PBEsol on HSE06 geometries run on zinc-blende GaP in F-43m, N on P's site next to O on P's site, charge 0, spin 1/2, about Cs symmetry, nucleus: P with 4 Ga at 2.36 Å, 6.02 Å from the atom with the most spin, mean of 2 alike (remark: the isotropic part lacks core polarization; in a test radical the isotropic part was over 25% off the all-electron value) finished: isotropic component of the phosphorus-31 hyperfine tensor = 40.8 MHz, b(³¹P) (A∥ = a + 2b) = 5.20 MHz
optB86b-vdW on r2SCAN geometries run on NbAl3 (niobium trialuminide) in I4/mmm, No. 139, vacancy-mediated migration of Bi, on Al's site, paired with a vacancy of Al (remark: the same calculation in r2SCAN missed its lab check) finished: activation energy of diffusion at a fixed vacancy concentration = 0.19 eV
HSE06 hybrid DFT run on ZrSiO4 (zirconium orthosilicate) in I41/amd, No. 141, V_O-V_O, charge -3, spin 1/2, about C1 symmetry, nucleus: Si with 4 O at 1.59 to 1.64 Å, 3.21 Å from the atom with the most spin (remark: the isotropic part lacks core polarization) finished: ²⁹Si isotropic hyperfine coupling constant = -18.2 MHz, anisotropic HF interaction constant b for ²⁹Si (defined by A∥ = a + 2b) = -1.18 MHz
HSE06 on r2SCAN geometries run on amorphous Ga-Zn oxide (Ga:Zn = 5:1), Ga atom (bonded to 4 O; 3.59 Å from the defect) at interstitial H (charge -1; as H on metal; nearest metals Ga at 1.6 Å, Ga at 2.3 Å, Ga at 2.6 Å, Ga at 3.0 Å and Ga at 3.2 Å) (remark: such values missed their lab check; a learned potential made the glass; usually not the lowest form at this charge) finished: ⁷¹Ga quadrupolar coupling constant C_Q = -35.2 MHz
r2SCAN meta-GGA run on chlorine incorporated in place of oxygen in an amorphous In-Ga-O network (In-to-Ga ratio of 2 to 1), at an O site originally bonded to Ga at 1.87 Å, Ga at 1.89 Å, In at 2.41 Å, In at 2.47 Å (remark: a learned potential made the glass; not checked against measurements; one site in one model; includes a lasting rearrangement of the glass) finished: ΔE_rxn of O vacancy filling (½Cl2 reference, charge +2 → +1, EF = EC, negative when favored) = -1.45 eV
PBEsol on rescaled r2SCAN geometries run on Pt2Si in I4/mmm, free-standing 1.09 nm diameter [100] nanowire, 24 atoms per repeat, as Pt16Si8, 300 K, current along the wire (remark: not checked against measurements) finished: ballistic conductance at -0.2 eV relative to the Fermi level = 6.96 G₀, ballistic conductance at -0.1 eV relative to the Fermi level = 7.50 G₀, ballistic conductance at +0.1 eV relative to the Fermi level = 5.84 G₀, ballistic conductance at +0.2 eV relative to the Fermi level = 5.02 G₀
r2SCAN meta-GGA run on Ga2O3 in R-3c, corundum-type structure, in shear on (0001) along [2-1-10], other stresses relaxed (remark: this method missed its lab check) finished: τ_ideal (true shear stress, first peak) = 9.81 GPa, normalized ideal shear strength τ_max/G = 0.114
vdW-DF2 run on SiMe3(NMe2) adsorbed on Cu(100), with half a layer of Cl in fourfold hollows (c(2×2)), coverage 0.99 per nm², intact (remark: not checked against measurements) finished: electronic adsorption energy ΔE_ads, exothermic negative = -0.65 eV